Calculated properties

crystal	symmetry	system	theory	remark	result
ordered Hf<sub>0.8</sub>Zr<sub>0.2</sub>SSe	Cm	arsenic-for-selenium substitution (site 5 of 5), 1 out of 10	r²SCAN+D3(BJ)	-	cell parameter a 13.61 Å; b lattice parameter 3.673 Å; cell length c 14.20 Å; doped-site bond distance d<sub>avg</sub>, averaged over the 3 nearest neighbours 2.686 Å; per-atom volume change ΔV/V<sub>0</sub> -0.961 %
Hf<sub>5</sub>CuSb<sub>3</sub>	P6<sub>3</sub>/mcm	bismuth-for-antimony substitution, 1 out of 12	DFT (r2SCAN)	-	ΔE<sub>sub</sub> 1.0 eV
FeAl<sub>6</sub>Si<sub>2</sub>	P-62m	(10-10) surface plane, 5.8 Å thick film	hybrid DFT (HSE06)	-	calculated band gap 0.0 eV
IrFe<sub>8</sub>	I4/mmm	-	optPBE-vdW	doubtful: it includes the strain energy of another functional's geometry	formation energy 0.1 eV per atom
Na<sub>2</sub>Li<sub>2</sub>HfO<sub>4</sub>	P-1	-	HSE12	-	threshold energy for strong absorption (10 per micrometer) 6.093 eV; reflectance at 589 nm 6.682 %; refractive index at 589 nm 1.697; extinction coefficient at 589 nm 0.000; refractive index at 193 nm 2.111; extinction coefficient at 193 nm 0.274
V4AgS8	I-4m2	(001) surface, 4.8 Å film	r²SCAN+D3(BJ)	-	density of states within about 0.2 eV of the Fermi energy 0.564 states/eV per atom; spin polarization around the Fermi energy 100 %; largest local magnetic moment (spin contribution) 1.350 μ_B
Ti<sub>4</sub>SnTe<sub>8</sub>	R-3m	neutral nitrogen at an interstitial site, 26 atoms per supercell	DFT (r2SCAN)	-	max. displacement of host atoms 1.826 Å
MnNi<sub>3</sub>	I4/mmm	(100) surface plane, 7.0 Å thick film	MEAM (force field)	not the ground state	surface energy 1.9 J/m^2
CaFeSbO<sub>5</sub>	C2/c	neutral calcium vacancy, 32 atoms per supercell	DFT (r2SCAN)	-	total spin moment per cell 0.000 μ_B; largest local magnetic moment (spin contribution) 3.788 μ_B
(100) WMnGa₂O₈ surface	Cmmm, orthorhombic	9.5 Å thin film	HSEsol	doubtful: it includes the strain energy of another functional's geometry	surface energy 1.9 J/m^2
In2PAs	Pca21	-	r²SCAN+SOC	doubtful: the gap is so narrow that the bands may be crossed or inverted	calculated minimum direct band gap 0.022 eV
Sr<sub>5</sub>Pd<sub>2</sub>In	Fmmm	barium-for-strontium substitution (3-fold site), 1 out of 20	hybrid DFT (HSE06)	-	ΔE<sub>sub</sub> 0.1 eV
Zr<sub>2</sub>Pd<sub>9</sub>Zn	P4/mmm	-	DFT (r2SCAN)	-	cell parameter a 3.989 Å; cell length c 11.72 Å
TiNi<sub>9</sub>Zn<sub>2</sub>	P4/mmm	neutral zinc vacancy, 48 atoms per supercell	vdW-DF2	doubtful	total spin moment per cell 9.768 μ_B
dicalcium cuprate	Immm	(100) surface plane, 6.5 Å thick film	DFT (PBEsol)	-	work function Φ 2.8 eV
V<sub>2</sub>W<sub>5</sub>	C2/m	(001) surface plane, 20.6 Å thick film	DFT (r2SCAN)	-	work function Φ 3.9 eV
Zr<sub>3</sub>ZnO	Cmcm	-	MACE-MPA-0 (machine-learned potential)	-	formation energy -1.2 eV per atom
ZrSnS3Se	Imm2	Pb substituting for Sn, 1 in 4	MACE-MPA-0 (machine-learned potential)	-	ΔE<sub>sub</sub> 1.1 eV
In<sub>2</sub>GaN<sub>3</sub>	R3	-	RS-DDH	-	calculated widest DOS gap near the Fermi level E<sub>F</sub> 1.067 eV; calculated energy gap between occupied and unoccupied states 1.067 eV
VNb2TaO8	Imm2	(010) surface, 3.4 Å film	DFT (PBEsol)	not the ground state	surface energy 1.0 J/m^2
potassium germyl	P2<sub>1</sub>/m	-	DFT (PBEsol)	-	directionally averaged hole effective mass (harmonic mean) 1.433 m₀; arithmetic mean of the Voigt and Reuss shear moduli 8.33 GPa; VRH Young's modulus 20.71 GPa; ν (Hill average) 0.243; v<sub>L</sub> (polycrystal) 3.205 km s⁻¹; shear sound speed (polycrystalline) 1.868 km s⁻¹
Sr2SnS3	C2/c	(001) surface, 11.9 Å film	DFT (r2SCAN)	-	ionization energy 3.7 eV
In2HfSiO7	Cm	(010) surface, 13.2 Å film	mBEEF	-	electron affinity 4.1 eV
HfTa3C4	Cmmm	neutral C vacancy (next to 1 Hf and 5 Ta), 32-atom cell, from the pure elements	DFT (PBEsol)	-	defect formation enthalpy ΔH<sub>f</sub> 0.6 eV
ordered Hg<sub>0.6</sub>Zn<sub>0.4</sub>S	Cm	-	DFT (PBEsol)	-	cell parameter a 6.906 Å; b lattice parameter 3.987 Å; cell length c 16.73 Å
BaTiPt	P4/nmm	-	DFT (PBEsol)	-	formation energy -0.6 eV per atom
ordered CdS<sub>0.5</sub>Se<sub>0.5</sub>	I-42d	neutral selenium antisite on the sulfur site, 40 atoms per supercell	hybrid DFT (HSE06)	-	calculated widest DOS gap near the Fermi level E<sub>F</sub> 1.729 eV; calculated energy gap between occupied and unoccupied states 1.729 eV
Co<sub>3</sub>Zn	R-3m	-	DFT (r2SCAN)	-	V/N 11 Å^3/atom
WAl	Fd-3m	(110) surface plane, 8.8 Å thick film	EAM (force field)	-	surface energy 1.5 J/m^2
Gd<sub>2</sub>ZrO<sub>5</sub>	Cmcm	(001) surface plane, 10.9 Å thick film	SevenNet-l3i5 (machine-learned potential)	-	surface energy 1.1 J/m^2
Sc<sub>2</sub>Co<sub>3</sub>Cu<sub>2</sub>Au<sub>2</sub>	Fmm2	-	DFT (LDA)	-	calculated band gap 0.0 eV
NbIr<sub>2</sub>Cu	-	(100) film, ~8 Å thick ({110} of the parent tetragonal lattice)	rev-vdW-DF2	-	calculated band gap 0.0 eV